Computed values

Q: What does PBE0-D3(BJ)/SMD//B3LYP-D4 give for the H2O2-induced oxidation in water of the Ga–P linkage in a Ga(OH)2(H2O)–PH2 cluster representing GaP (stepwise oxidation mechanism, +1 explicit H2O, 1 M etchant) (remark: this method missed its lab check; includes the metal's uptake of water; the metal may hold too few waters)?
A: The G_rel of the product complex (25 °C, reference: infinitely separated reactants) is -337.8 kJ mol⁻¹.

Task: estimate the r²SCAN-D4/SMD//B3LYP-D4 result for H2F3⁻ attack on a Si(OSiH3)3-OSiH3 cluster representing SiO2 with Si–O bond rupture in aqueous medium (3 additional explicit H₂O, etchant at 1 mol L⁻¹, associative reaction path) (remark: this method missed its lab check).
Answer: G_rel of the product complex (25 °C, reference: infinitely separated reactants) 33.2 kJ mol⁻¹

Task: estimate the r²SCAN-D4/SMD//B3LYP-D4 result for the aqueous cleavage of the Ti-O bond of Ti(OH)3-OTi(OH)3 (a cluster model of TiO2) by H3PO4 (no further explicit waters, etchant at 1 mol/L, a path on which the metal first binds the new group) (remark: this method missed its lab check; includes the metal's uptake of water; the metal may hold too few waters; forms with a further bridge, which can be much lower, were left out).
Answer: G_rel of the product complex (25 °C, reference: infinitely separated reactants) -10.3 kJ mol⁻¹

Q: What does LC-ωPBE-D3(BJ)/SMD//B3LYP-D4 give for HF2⁻-induced Si–N bond scission at the SiF2-NH unit of the silicon nitride model ring SiF2NH(SiH2NH) in water (3 additional explicit H₂O, etchant at 1 mol L⁻¹, associative reaction path) (remark: this method missed its lab check)?
A: The G_rel of the product complex (25 °C, reference: infinitely separated reactants) is -147.9 kJ mol⁻¹.

Q: What does r²SCAN-D4/SMD//B3LYP-D4 give for the aqueous cleavage of the Mo-O bond of MoO2(OH)-OMoO2OH (a cluster model of MoO3) by HF2⁻ (1 further explicit water, etchant at 1 mol/L, a path on which the metal first binds the new group) (remark: this method missed its lab check; includes the metal's uptake of water; the metal may hold too few waters; with so few waters the separated reactants lie too high, so the etchant seems too reactive; forms with a further bridge, which can be much lower, were left out)?
A: The G_rel of the product complex (25 °C, reference: infinitely separated reactants) is -50.2 kJ mol⁻¹.

Q: What does ωB97M-V/C-PCM//B3LYP-D4 give for the reaction of H3PO4 with Si(OH)3–OSi(OH)3 (model compound for SiO2) that cleaves the Si–O linkage in aqueous solution (cluster-continuum, 1 added explicit waters, etchant at 1 M, addition–elimination via an adduct) (remark: this method missed its lab check)?
A: The G_rel of the product complex (25 °C, reference: infinitely separated reactants) is 18.3 kJ mol⁻¹.

Task: estimate the r²SCAN-D4/SMD//B3LYP-D4 result for F⁻/NH4⁺ attack on the Si–N bond of Si(OSiH3)(NH2)2–NHSiH3 (SiON cluster model) in water (1 M pre-complexed etchant, +3 explicit H2O, associative route) (remark: this method missed its lab check).
Answer: G_rel of the product complex (25 °C, reference: infinitely separated reactants) -44.5 kJ mol⁻¹

Q: What does LC-ωPBE-D3(BJ)/SMD//B3LYP-D4 give for the hydrolysis of the Si-Si bond in Si(OH)3-SiF3 (a cluster model of silicon) in aqueous solution (+3 explicit H2O, pure H2O, associative) (remark: this method missed its lab check)?
A: The G_rel of the product complex (25 °C, reference: infinitely separated reactants) is -96.3 kJ mol⁻¹.

Q: What does LC-ωPBE-D3(BJ)/SMD//B3LYP-D4 give for the wet-etch reaction in which aqueous OH⁻ breaks the Si-Si bond of silicon modeled as a Si(SiH3)(OH)2-SiH3 cluster (6 additional explicit H₂O, etchant at 1 mol L⁻¹, associative reaction path) (remark: this method missed its lab check)?
A: The G_rel of the product complex (25 °C, reference: infinitely separated reactants) is -125.4 kJ mol⁻¹.

Q: What does LC-ωPBE-D3(BJ)/SMD//B3LYP-D4 give for the aqueous cleavage of the Si-N bond of SiF3-N(CH3)2 (a cluster model of SiCN) by H3PO4 (3 further explicit waters, etchant at 1 mol/L, associative path) (remark: this method missed its lab check)?
A: The G_rel of the product complex (25 °C, reference: infinitely separated reactants) is -103.3 kJ mol⁻¹.

Q: What does ωB97M-V/C-PCM//B3LYP-D4 give for Si–Si bond scission in SiF3-SiF3 (Si cluster model) by aqueous HF2⁻ (3 additional explicit H₂O, etchant at 1 mol L⁻¹, associative reaction path) (remark: this method missed its lab check)?
A: The G_rel of the product complex (25 °C, reference: infinitely separated reactants) is -193.8 kJ mol⁻¹.

Task: estimate the ωB97M-V/C-PCM//B3LYP-D4 result for H3O⁺-assisted cleavage of the Si–O bond by H3PO4 in water for the Si(OSiH3)2(OH)-OSiH3 cluster model of SiO2 (1 M pre-complexed etchant, +3 explicit H2O, associative route) (remark: this method missed its lab check).
Answer: G_rel of the product complex (25 °C, reference: infinitely separated reactants) 50.8 kJ mol⁻¹

Task: estimate the LC-ωPBE-D3(BJ)/SMD//B3LYP-D4 result for the aqueous cleavage of the Si-O bond of SiF3-OSiH3 (a cluster model of SiO2) by acid hydrolysis with H3O⁺ (4 further explicit waters, etchant at 1 mol/L, associative path) (remark: this method missed its lab check; probably too high, as the hydronium must stay beside the bond).
Answer: G_rel of the product complex (25 °C, reference: infinitely separated reactants) 47.1 kJ mol⁻¹

Q: What does ωB97M-V/SMD//B3LYP-D4 give for the aqueous cleavage of the Si-Si bond of SiF3-Si(SiH3)2GeH3 (a cluster model of SiGe) by OH⁻ (3 further explicit waters, etchant at 1 mol/L, associative path) (remark: this method missed its lab check)?
A: The G_rel of the product complex (25 °C, reference: infinitely separated reactants) is -165.1 kJ mol⁻¹.

Q: What does ωB97M-V/C-PCM//B3LYP-D4 give for Hf-O bond breaking by H2O2(aq), without O-O scission, in HfO2 modeled as a Hf(OH)3-OHf(OH)3 cluster (plus 3 explicit H2O, etchant conc. 1 M, route beginning with attachment of the incoming group to the metal) (remark: this method missed its lab check; includes the metal's uptake of water; the metal may hold too few waters; forms with a further bridge, which can be much lower, were left out)?
A: The G_rel of the product complex (25 °C, reference: infinitely separated reactants) is -129.3 kJ mol⁻¹.

Task: estimate the LC-ωPBE-D3(BJ)/SMD//B3LYP-D4 result for HF2⁻ attack on an In(OH)F(H2O)-OIn(OH)2(H2O) cluster representing In2O3 with In–O bond rupture in aqueous medium (plus 3 explicit H2O, etchant conc. 1 M, route beginning with attachment of the incoming group to the metal) (remark: this method missed its lab check; includes the metal's uptake of water; the metal may hold too few waters; forms with a further bridge, which can be much lower, were left out).
Answer: G_rel of the product complex (25 °C, reference: infinitely separated reactants) -56.4 kJ mol⁻¹

Task: estimate the r²SCAN-D4/SMD//B3LYP-D4 result for HCl-induced Y–O bond scission in Y(OH)2(H2O)-OSi(OH)3 (a cluster representing yttrium silicate) in water (reactants plus 3 explicit H2O, preformed etchant complex conc. 1 M, incoming group attaches to the metal first) (remark: this method missed its lab check; includes the metal's uptake of water; the metal may hold too few waters; forms with a further bridge, which can be much lower, were left out).
Answer: G_rel of the product complex (25 °C, reference: infinitely separated reactants) -84.8 kJ mol⁻¹

Q: What does ωB97M-V/C-PCM//B3LYP-D4 give for the aqueous cleavage of the Ga-As bond of Ga(OH)2(H2O)-AsH2 (a cluster model of GaAs) by water (3 further explicit waters, in pure water, hydrolysis) (remark: this method missed its lab check; includes the metal's uptake of water; the metal may hold too few waters)?
A: The G_rel of the product complex (25 °C, reference: infinitely separated reactants) is 8.2 kJ mol⁻¹.

Task: estimate the ωB97M-V/SMD//B3LYP-D4 result for the H3PO4-facilitated rupture of the Si–N linkage SiF2-NH by H2O in a cyclic SiF2NH(SiH2NH) cluster model of silicon nitride under aqueous conditions (3 additional explicit H₂O, etchant at 1 mol L⁻¹, associative reaction path) (remark: this method missed its lab check).
Answer: G_rel of the product complex (25 °C, reference: infinitely separated reactants) -105.6 kJ mol⁻¹

Q: What does PBE0-D3(BJ)/SMD//B3LYP-D4 give for Ge–Si bond oxidation in GeH2(SiH3)-SiH3 (SiGe model cluster) by aqueous HO2⁻ (4 more waters included explicitly, 1 mol dm⁻³ etchant, oxidation proceeds stepwise) (remark: this method missed its lab check)?
A: The G_rel of the product complex (25 °C, reference: infinitely separated reactants) is -397.8 kJ mol⁻¹.

Task: estimate the ωB97M-V/SMD//B3LYP-D4 result for the aqueous cleavage of the Si-Si bond of SiH2(SiH3)-SiH3 (a cluster model of silicon) by OH⁻ (6 further explicit waters, etchant at 1 mol/L, associative path) (remark: this method missed its lab check).
Answer: G_rel of the product complex (25 °C, reference: infinitely separated reactants) -73.4 kJ mol⁻¹

Task: estimate the LC-ωPBE-D3(BJ)/SMD//B3LYP-D4 result for the aqueous cleavage of the Si-N bond of SiCl(OH)2-NHSiH3 (a cluster model of nitride with leftover Cl) by OH⁻ with N(CH3)4⁺ (1 M pre-complexed etchant, +3 explicit H2O, associative route) (remark: this method missed its lab check).
Answer: G_rel of the product complex (25 °C, reference: infinitely separated reactants) -51.5 kJ mol⁻¹

Task: estimate the LC-ωPBE-D3(BJ)/SMD//B3LYP-D4 result for OH⁻ attack on a SiF3-Ge(SiH3)3 cluster representing SiGe with Si–Ge bond rupture in aqueous medium (3 additional explicit H₂O, etchant at 1 mol L⁻¹, associative reaction path) (remark: this method missed its lab check).
Answer: G_rel of the product complex (25 °C, reference: infinitely separated reactants) -145.8 kJ mol⁻¹

Q: What does r²SCAN-D4/SMD//B3LYP-D4 give for hydrolysis of the Al–O bond in the Al2O3 cluster model AlF2(H2O)-OAl(OH)2(H2O) by H2O in aqueous solution (hydrolysis pathway, in pure water, 3 extra water molecules treated explicitly) (remark: this method missed its lab check; includes the metal's uptake of water; the metal may hold too few waters; forms with a further bridge, which can be much lower, were left out)?
A: The G_rel of the product complex (25 °C, reference: infinitely separated reactants) is -38.1 kJ mol⁻¹.